First-principles data

Calculations on Ag3ClF2 in No. 59 with r2SCAN meta-GGA yield a dNN(Ag–F) of 2.36 Å and a dNN(Ag–Cl) of 2.56 Å.

With r2SCAN meta-GGA, we obtain for Na2SrPuS4 in No. 10 a dNN(Pu–S) of 2.67 Å, a dNN(Na–S) of 2.86 Å and a dNN(Sr–S) of 2.93 Å.

Calculations on Li5ThO5 in No. 12 with r2SCAN meta-GGA yield a dNN(Li–O) of 1.87 Å and a dNN(Th–O) of 2.19 Å.

With r2SCAN meta-GGA, we obtain for NaAuF5 in No. 2 a dNN(Au–F) of 1.91 Å and a dNN(Na–F) of 2.30 Å.

With r2SCAN meta-GGA, we obtain for Zr3TiSn in P21/c a dNN(Zr–Ti) of 2.86 Å and a dNN(Zr–Sn) of 3.06 Å.

Calculations on La5ZnGe2 in I4/mcm with r2SCAN meta-GGA yield a nearest-neighbour spacing d(Ge–Ge) of 2.77 Å, a dNN(La–Ge) of 3.12 Å and a dNN(La–Zn) of 3.33 Å.

Calculations on ZrIn2 in No. 65 with r2SCAN meta-GGA yield a nearest-neighbour spacing d(In–In) of 2.97 Å and a dNN(Zr–In) of 3.03 Å.

With r2SCAN+U, we obtain for Sr3CoTi2O9 in No. 164 a dNN(Co–O) of 1.88 Å, a dNN(Ti–O) of 1.94 Å and a dNN(Sr–O) of 2.70 Å.